Computed values

scalar-relativistic r²SCAN run on isolated Ti⁰–Ru⁰ atom pair, lowest-lying state found, central collision (b = 0), energy in the centre-of-mass frame (remark: not checked against measurements) finished: r_min(E = 300 eV) = 0.796 Å, r_min(E = 1000 eV) = 0.587 Å, r_min(E = 3000 eV) = 0.4043 Å
scalar-relativistic CCSD(T) run on isolated Xe⁰–Cs⁰ atom pair, lowest-lying state found, central collision (b = 0), energy in the centre-of-mass frame (remark: not checked against measurements) finished: r_min(E = 1 eV) = 2.986 Å, r_min(E = 3 eV) = 2.621 Å, r_min(E = 10 eV) = 2.203 Å, r_min(E = 30 eV) = 1.816 Å, r_min(E = 100 eV) = 1.394 Å, r_min(E = 300 eV) = 1.055 Å
scalar-relativistic ωB97M-V run on isolated Cs⁰–Tl⁰ atom pair, lowest-lying state found, central collision (b = 0), energy in the centre-of-mass frame (remark: not checked against measurements; lacks spin-orbit coupling, which matters here) finished: r_min(E = 1 eV) = 2.576 Å, r_min(E = 3 eV) = 2.330 Å, r_min(E = 10 eV) = 1.990 Å, r_min(E = 30 eV) = 1.663 Å, r_min(E = 100 eV) = 1.327 Å
scalar-relativistic ωB97M-V run on isolated Sr⁰–Sb⁰ atom pair, lowest-lying state found, central collision (b = 0), energy in the centre-of-mass frame (remark: not checked against measurements) finished: r_min(E = 1000 eV) = 0.696 Å, r_min(E = 3000 eV) = 0.489 Å
scalar-relativistic Hartree-Fock run on an isolated pair of neutral K and V atoms, lowest electronic state found, head-on collision, by centre-of-mass energy (remark: not checked against measurements) finished: r_min(E = 3 eV) = 2.101 Å, r_min(E = 10 eV) = 1.632 Å, r_min(E = 30 eV) = 1.299 Å, r_min(E = 100 eV) = 0.959 Å, r_min(E = 300 eV) = 0.714 Å, r_min(E = 1000 eV) = 0.4821 Å
scalar-relativistic ωB97M-V run on isolated Na⁰–Ca⁰ atom pair, lowest-lying state found, central collision (b = 0), energy in the centre-of-mass frame (remark: not checked against measurements) finished: r_min(E = 1000 eV) = 0.4063 Å, r_min(E = 3000 eV) = 0.2468 Å
scalar-relativistic LDA run on isolated Rb⁰–Ir⁰ atom pair, lowest-lying state found, central collision (b = 0), energy in the centre-of-mass frame (remark: not checked against measurements) finished: r_min(E = 300 eV) = 0.941 Å, r_min(E = 1000 eV) = 0.701 Å, r_min(E = 3000 eV) = 0.515 Å
scalar-relativistic LDA run on isolated He⁰–Sb⁰ atom pair, lowest-lying state found, central collision (b = 0), energy in the centre-of-mass frame (remark: not checked against measurements) finished: r_min(E = 1 eV) = 2.049 Å, r_min(E = 3 eV) = 1.506 Å, r_min(E = 10 eV) = 1.185 Å, r_min(E = 30 eV) = 0.938 Å, r_min(E = 100 eV) = 0.677 Å, r_min(E = 300 eV) = 0.4601 Å
scalar-relativistic LDA run on isolated Cu⁰–Pd⁰ atom pair, lowest-lying state found, central collision (b = 0), energy in the centre-of-mass frame (remark: not checked against measurements) finished: r_min(E = 1 eV) = 1.734 Å, r_min(E = 3 eV) = 1.656 Å, r_min(E = 10 eV) = 1.500 Å, r_min(E = 30 eV) = 1.304 Å, r_min(E = 100 eV) = 1.057 Å, r_min(E = 300 eV) = 0.828 Å
scalar-relativistic r²SCAN run on isolated O⁰–Sn⁰ atom pair, lowest-lying state found, central collision (b = 0), energy in the centre-of-mass frame (remark: not checked against measurements) finished: r_min(E = 1000 eV) = 0.4671 Å, r_min(E = 3000 eV) = 0.3014 Å
scalar-relativistic Hartree-Fock run on an isolated pair of neutral Si and Lu atoms, lowest electronic state found, head-on collision, by centre-of-mass energy (remark: not checked against measurements) finished: r_min(E = 1000 eV) = 0.556 Å, r_min(E = 3000 eV) = 0.3873 Å
scalar-relativistic r²SCAN run on an isolated pair of neutral H and Rb atoms, lowest electronic state found, head-on collision, by centre-of-mass energy (remark: not checked against measurements) finished: r_min(E = 1 eV) = 1.508 Å, r_min(E = 3 eV) = 1.341 Å, r_min(E = 10 eV) = 1.048 Å, r_min(E = 30 eV) = 0.762 Å, r_min(E = 100 eV) = 0.507 Å, r_min(E = 300 eV) = 0.3134 Å